Simulation summary

O on N's site next to Si on B's site in h-BN (space group P63/mmc) (at the measured lattice, charge -2) was studied in r2SCAN (remark: such values missed their lab check, which had only other elements), where its B 1s initial-state CLS (binding-energy scale, perfect-crystal reference) of one atom at a distance of 3.3 Å from the defect centre equals -1.27 eV.